Formula	Space group	Theory	Remark	Highest zone-center phonon [cm-1]
HfNi2Si2	I4/mmm	LDA	without LO-TO splitting	543